First-principles data

triclinic InGa₇Se₁₁ in P1, No. 1 (temperature: 300, mass of: In, mass: 10.0) was studied in Boltzmann equation in r²SCAN+rVV10, with In's mass set to 10, where its r2SCAN Boltzmann-transport lattice thermal conductivity κ_lat at 300 K, averaged over x, y and z, with the mass of one element artificially changed equals 2.48 W m-1 K-1, its largest principal value of the r2SCAN BTE lattice thermal conductivity tensor at 300 K with the mass of one element artificially altered equals 2.79 W m-1 K-1, its smallest principal component of the lattice thermal conductivity tensor at 300 K from the Boltzmann transport equation with r²SCAN and a modified mass for one element equals 2.11 W m-1 K-1, its κ_lat anisotropy ratio (max/min) at 300 K from the r2SCAN phonon BTE with mass substitution on a single element equals 1.32, its direction-averaged κL at 300 K without isotope scattering (r2SCAN phonon BTE, modified atomic mass for one element) equals 2.51 W m-1 K-1 and its mean phonon Γ/ω at 300 K (r2SCAN BTE, atomic mass of one species altered) equals 1.70 %.